Simulation summary

1. gas-phase dissociative electron attachment e⁻ + GeMe2(SiH3) → GeMe(SiH3) + CH3⁻: CCSD(T)//ωB97X-D3(BJ) (remark: not checked against measurements) reaction threshold energy from thermochemistry at 0 K 2.20 eV
2. gas-phase dissociative ionization e⁻ + MoCl4(NMe2) → MoCl3(NMe2) + Cl⁺ + 2 e⁻: r2SCAN-D4//ωB97X-D3(BJ) (remark: not checked against measurements) reaction threshold energy from thermochemistry at 0 K 15.61 eV
3. gas-phase dissociative ionization e⁻ + AsH(iPr) → As(iPr) + H⁺ + 2 e⁻: ωB97M-V//ωB97X-D3(BJ) (remark: not checked against measurements) reaction threshold energy from thermochemistry at 0 K 16.38 eV
4. gas-phase ion-pair formation e⁻ + Ni(MeCp)F → Ni(MeCp)⁺ + F⁻ + e⁻: PBE0-D3(BJ)//ωB97X-D3(BJ) (remark: not checked against measurements; a ground state's spin is unsure) reaction threshold energy from thermochemistry at 0 K 8.55 eV